According to HSE06 on r2SCAN geometries, an O atom (bonded to 3 In; 3.28 Å from the defect) at an O vacancy with one H 2.2 Å away (charge -1; as H on metal; the missing O was bonded to 1 In, 1 Ga and 1 Zn; the metals nearest to the vacant site are In at 1.6 Å, Ga at 1.7 Å, Zn at 2.5 Å, Zn at 2.7 Å and Ga at 3.7 Å) in amorphous-phase InGaZnO4 (remark: such values missed their lab check; a learned potential made the glass; metals trap two of the electrons, and in HSE06 such forms are almost never as stable as charge +1) has a NQCC C_Q for ¹⁷O of 5.85 MHz. According to LAK on r2SCAN geometries, an O atom (bonded to 4 Zn; 2.69 Å from the defect) at an O vacancy holding one H (charge +1; as H on metal; the missing O was bonded to 1 Ga and 3 Zn; nearest metals Ga at 1.8 Å, Zn at 2.1 Å, Zn at 2.6 Å, Zn at 2.8 Å and Ga at 3.2 Å) in amorphous Ga-Zn oxide (Ga:Zn = 1:5) (remark: such values missed their lab check; a learned potential made the glass) has a NQCC C_Q for ¹⁷O of -2.88 MHz. At the HSE06 on r2SCAN geometries level, an O atom (bonded to 1 In and 3 Zn; 3.14 Å from the defect) at an O vacancy (charge 0; the missing O was bonded to 1 In and 3 Zn; nearest metals Zn at 1.7 Å, In at 1.8 Å, Zn at 2.1 Å, Zn at 2.2 Å and Zn at 3.2 Å) in amorphous In-Zn-O with In:Zn = 1:5 (remark: such values missed their lab check; a learned potential made the glass; includes a lasting rearrangement of the glass) shows a NQCC C_Q for ¹⁷O of 3.50 MHz. According to HSE06 on r2SCAN geometries, an O atom (bonded to 3 In and 1 Ga; 3.47 Å from the defect) at an O vacancy (charge +2; the missing O was bonded to 2 In and 1 Ga; nearest metals Ga at 2.0 Å, In at 2.3 Å, In at 2.6 Å, Ga at 2.9 Å and Ga at 3.7 Å) in amorphous In-Ga-O with In:Ga = 2:1 (remark: such values missed their lab check; a learned potential made the glass) has a NQCC C_Q for ¹⁷O of -2.44 MHz. According to HSE06 on r2SCAN geometries, an O atom (bonded to 2 In and 1 Ga; 2.74 Å from the defect) at interstitial H (charge +1; as a hydroxyl; nearest metals Ga at 2.5 Å, In at 2.7 Å, In at 2.9 Å, Zn at 3.1 Å and Ga at 3.1 Å) in amorphous mixed oxide of indium, gallium and zinc in the atomic proportions 2:3:1 (remark: such values missed their lab check; a learned potential made the glass) has a NQCC C_Q for ¹⁷O of -3.66 MHz. According to HSE06 on r2SCAN geometries, an O atom (bonded to 1 In and 2 Ga; 2.32 Å from the defect) at interstitial H (charge -1; as H on metal; nearest metals Ga at 1.6 Å, In at 2.1 Å, Ga at 2.8 Å, Ga at 2.8 Å and Ga at 2.8 Å) in amorphous In-Ga-O with In:Ga = 1:2 (remark: such values missed their lab check; a learned potential made the glass; usually not the lowest form at this charge) has a NQCC C_Q for ¹⁷O of 5.03 MHz. According to LAK on r2SCAN geometries, an O atom (bonded to 2 Ga and 1 Zn; 2.87 Å from the defect) at interstitial H (charge +1; as a hydroxyl; nearest metals Ga at 2.4 Å, Zn at 2.5 Å, Zn at 2.6 Å, Ga at 2.8 Å and Ga at 3.1 Å) in amorphous Ga-Zn-O with Ga:Zn = 2:1 (remark: such values missed their lab check; a learned potential made the glass) has a NQCC C_Q for ¹⁷O of 4.86 MHz. At the DFT (r2SCAN) level, an O atom (bonded to 1 In, 1 Ga and 1 Zn; 3.26 Å from the defect) at an O vacancy (charge 0; the missing O was bonded to 2 In and 2 Zn; nearest metals In at 1.5 Å, Zn at 1.8 Å, Zn at 2.2 Å, Ga at 3.0 Å and In at 3.1 Å) in amorphous mixed oxide of indium, gallium and zinc in the atomic proportions 1:1:4 (remark: such values missed their lab check; a learned potential made the glass) shows a NQCC C_Q for ¹⁷O of 3.76 MHz and an asymmetry parameter η of the electric field gradient tensor of 0.13. At the DFT (r2SCAN) level, an O atom (bonded to 3 In; 3.84 Å from the defect) at an O vacancy holding two H (charge 0; as two H on metals; the missing O was bonded to 2 In and 1 Zn; nearest metals Zn at 1.9 Å, In at 2.2 Å, In at 2.4 Å, Zn at 3.2 Å and In at 3.4 Å) in amorphous In-Zn-O with In:Zn = 5:1 (remark: such values missed their lab check; a learned potential made the glass; the structure isn't a minimum in HSE06) shows a NQCC C_Q for ¹⁷O of 5.57 MHz and an asymmetry parameter η of the electric field gradient tensor of 0.43. According to HSE06 on r2SCAN geometries, an O atom (bonded to 3 Ga; 3.42 Å from the defect) at interstitial H (charge +1; as a hydroxyl; nearest metals Ga at 2.4 Å, Ga at 2.7 Å, Ga at 3.1 Å, Ga at 3.3 Å and Ga at 3.3 Å) in amorphous-phase Ga2O3 (remark: such values missed their lab check; a learned potential made the glass) has a NQCC C_Q for ¹⁷O of 5.39 MHz. According to LAK on r2SCAN geometries, an O atom (bonded to 3 Ga; 2.79 Å from the defect) at interstitial H (charge -1; as a hydroxyl; nearest metals Ga at 2.4 Å, Ga at 2.5 Å, In at 2.6 Å, Ga at 3.0 Å and Ga at 3.1 Å) in amorphous In-Ga-O with In:Ga = 1:5 (remark: such values missed their lab check; a learned potential made the glass; metals trap two of the electrons, and in HSE06 such forms are almost never as stable as charge +1) has a NQCC C_Q for ¹⁷O of 5.74 MHz. At the r2SCAN with semicore states level, an O atom (bonded to 1 In and 2 Ga at 1.85 to 2.11 Å) in amorphous mixed oxide of indium, gallium and zinc in the atomic proportions 1:4:1 (defect-free, quenched sample 3) (remark: such values missed their lab check; a learned potential made the glass) shows a NQCC C_Q for ¹⁷O of 5.49 MHz. According to HSE06 on r2SCAN geometries, an O atom (bonded to 2 In and 1 Zn; to 3 In and 1 Zn without the defect; 2.69 Å from the defect) at an O vacancy holding two H (charge +2; as one H on metal and a hydroxyl; the missing O was bonded to 4 In; nearest metals In at 2.1 Å, In at 2.3 Å, In at 2.3 Å, In at 2.6 Å and Ga at 3.5 Å) in amorphous mixed oxide of indium, gallium and zinc in the atomic proportions 3:1:2 (remark: such values missed their lab check; a learned potential made the glass) has a NQCC C_Q for ¹⁷O of 1.57 MHz. At the LAK on r2SCAN geometries level, an O atom (bonded to 2 In and 2 Zn; 2.41 Å from the defect) at an O vacancy (charge +2; the missing O was bonded to 2 In and 1 Zn; nearest metals Zn at 2.1 Å, In at 2.4 Å, In at 2.8 Å, Zn at 3.1 Å and Zn at 3.1 Å) in amorphous In-Ga-Zn oxide (In:Ga:Zn = 2:1:3) (remark: such values missed their lab check; a learned potential made the glass; includes a lasting rearrangement of the glass) shows a NQCC C_Q for ¹⁷O of 1.78 MHz. At the LAK on r2SCAN geometries level, an O atom (bonded to 3 In and 1 Zn; 3.89 Å from the defect) at an O vacancy holding one H (charge +1; as H on metal; the missing O was bonded to 4 In; nearest metals In at 1.9 Å, In at 2.1 Å, In at 2.4 Å, In at 2.6 Å and In at 3.3 Å) in amorphous In-Zn oxide (In:Zn = 2:1) (remark: such values missed their lab check; a learned potential made the glass) shows a NQCC C_Q for ¹⁷O of 3.15 MHz. At the DFT (r2SCAN) level, an O atom (bonded to 1 Ga and 2 Zn; 3.17 Å from the defect) at interstitial H (charge +1; as a hydroxyl; nearest metals Ga at 2.4 Å, Zn at 2.4 Å, Ga at 3.0 Å, Zn at 3.1 Å and Zn at 3.5 Å) in amorphous Ga-Zn-O with Ga:Zn = 1:1 (remark: such values missed their lab check; a learned potential made the glass) shows a NQCC C_Q for ¹⁷O of 4.39 MHz and an asymmetry parameter η of the electric field gradient tensor of 0.69. According to r2SCAN with semicore states, an O atom (bonded to 3 In at 2.11 to 2.19 Å) (the lower in coupling of 2 such) in amorphous-phase In2O3 (defect-free, quenched sample 7) (remark: such values missed their lab check; a learned potential made the glass; the sign means little, as η is near 1) has a NQCC C_Q for ¹⁷O of 1.96 MHz. According to HSE06 on r2SCAN geometries, an O atom (bonded to 3 In; 3.29 Å from the defect) at an O vacancy holding one H (charge +1; as H on metal; the missing O was bonded to 1 In and 2 Ga; nearest metals Ga at 1.9 Å, Ga at 2.2 Å, In at 2.8 Å, In at 3.4 Å and In at 3.5 Å) in amorphous mixed oxide of indium, gallium and zinc in the atomic proportions 3:1:1 (remark: such values missed their lab check; a learned potential made the glass) has a NQCC C_Q for ¹⁷O of 4.98 MHz. At the DFT (r2SCAN) level, an O atom (bonded to 3 Ga; 3.90 Å from the defect) at interstitial H (charge +1; as a hydroxyl; nearest metals Ga at 2.4 Å, Ga at 2.5 Å, Ga at 2.5 Å, Zn at 3.0 Å and Ga at 3.1 Å) in amorphous Ga-Zn-O with Ga:Zn = 5:1 (remark: such values missed their lab check; a learned potential made the glass) shows a NQCC C_Q for ¹⁷O of 6.18 MHz and an asymmetry parameter η of the electric field gradient tensor of 0.49. At the HSE06 on r2SCAN geometries level, an O atom (bonded to 2 In, 1 Ga and 1 Zn; to 1 In, 1 Ga and 1 Zn without the defect; 3.74 Å from the defect) at an O vacancy (charge +2; the missing O was bonded to 2 In, 1 Ga and 1 Zn; nearest metals Ga at 1.6 Å, Zn at 2.1 Å, In at 2.6 Å, In at 2.8 Å and Zn at 3.4 Å) in amorphous mixed oxide of indium, gallium and zinc in the atomic proportions 2:1:2 (remark: such values missed their lab check; a learned potential made the glass) shows a NQCC C_Q for ¹⁷O of 3.02 MHz. At the DFT (r2SCAN) level, an O atom (bonded to 2 In and 2 Zn; 3.13 Å from the defect) at interstitial H (charge -1; as H on metal; nearest metals Zn at 1.8 Å, Zn at 1.8 Å, Zn at 2.5 Å, Zn at 2.7 Å and In at 3.0 Å) in amorphous mixed oxide of indium, gallium and zinc in the atomic proportions 1:1:2 (remark: such values missed their lab check; a learned potential made the glass; usually not the lowest form at this charge) shows a NQCC C_Q for ¹⁷O of 1.91 MHz and an asymmetry parameter η of the electric field gradient tensor of 0.35. According to HSE06 on r2SCAN geometries, an O atom (bonded to 1 In and 2 Ga; to 1 In and 3 Ga without the defect; 3.58 Å from the defect) at interstitial H (charge +1; as a hydroxyl; nearest metals Ga at 2.3 Å, Ga at 2.5 Å, In at 2.7 Å, In at 2.8 Å and Ga at 3.3 Å) in amorphous In-Ga-O with In:Ga = 1:1 (remark: such values missed their lab check; a learned potential made the glass; includes a lasting rearrangement of the glass) has a NQCC C_Q for ¹⁷O of 5.29 MHz. At the LAK on r2SCAN geometries level, an O atom (bonded to 4 In; 3.69 Å from the defect) at an O vacancy (charge +2; the missing O was bonded to 2 In and 1 Ga; nearest metals In at 2.0 Å, Ga at 2.1 Å, In at 2.7 Å, Zn at 3.1 Å and Ga at 3.1 Å) in amorphous mixed oxide of indium, gallium and zinc in the atomic proportions 4:1:1 (remark: such values missed their lab check; a learned potential made the glass) shows a NQCC C_Q for ¹⁷O of 2.83 MHz. At the HSE06 on r2SCAN geometries level, an O atom (bonded to 2 In and 2 Zn; 2.92 Å from the defect) at interstitial H (charge +1; as a hydroxyl; nearest metals Zn at 2.2 Å, Zn at 2.3 Å, Zn at 2.5 Å, Zn at 2.7 Å and Zn at 2.7 Å) in amorphous In-Zn-O with In:Zn = 1:3 (remark: such values missed their lab check; a learned potential made the glass) shows a NQCC C_Q for ¹⁷O of 1.75 MHz. According to LAK on r2SCAN geometries, an O atom (bonded to 3 In; 1.71 Å from the defect) at an O vacancy holding two H (charge +2; as one H on metal and a hydroxyl; the missing O was bonded to 3 In and 1 Ga; nearest metals Ga at 2.0 Å, In at 2.1 Å, In at 2.2 Å, In at 2.4 Å and In at 3.6 Å) in amorphous In-Ga-O with In:Ga = 3:1 (remark: such values missed their lab check; a learned potential made the glass) has a NQCC C_Q for ¹⁷O of 3.81 MHz. At the DFT (r2SCAN) level, an O atom (bonded to 2 In and 2 Zn; 3.29 Å from the defect) at an O vacancy (charge 0; the missing O was bonded to 3 Zn; nearest metals Zn at 1.5 Å, Zn at 1.7 Å, Zn at 1.7 Å, Zn at 2.9 Å and Zn at 3.2 Å) in amorphous In-Zn-O with In:Zn = 1:2 (remark: such values missed their lab check; a learned potential made the glass) shows a NQCC C_Q for ¹⁷O of -2.21 MHz and an asymmetry parameter η of the electric field gradient tensor of 0.65. At the LAK on r2SCAN geometries level, an O atom (bonded to 2 In and 2 Zn; to 2 In and 1 Zn without the defect; 2.79 Å from the defect) at an O vacancy (charge 0; the missing O was bonded to 2 In and 2 Zn; nearest metals In at 1.7 Å, Zn at 1.7 Å, In at 2.4 Å, Zn at 2.7 Å and Zn at 3.1 Å) in amorphous mixed oxide of indium, gallium and zinc in the atomic proportions 5:1:6 (remark: such values missed their lab check; a learned potential made the glass) shows a NQCC C_Q for ¹⁷O of 4.00 MHz. At the LAK on r2SCAN geometries level, an O atom (neighbours Ga at 1.88 Å (which has 4 O), Ga at 1.92 Å (4 O), In at 2.21 Å (5 O), In at 2.38 Å (5 O); 2.46 Å from the defect) at an O vacancy holding one H (charge +1; as H on metal; the missing O was bonded to 1 In, 2 Ga and 1 Zn; nearest metals Ga at 1.9 Å, In at 2.4 Å, Zn at 2.5 Å, Ga at 2.6 Å and Ga at 3.5 Å) in amorphous In-Ga-Zn oxide (In:Ga:Zn = 3:2:1) (remark: such values missed their lab check; a learned potential made the glass) shows a NQCC C_Q for ¹⁷O of -2.83 MHz and an asymmetry parameter η of the electric field gradient tensor of 0.41.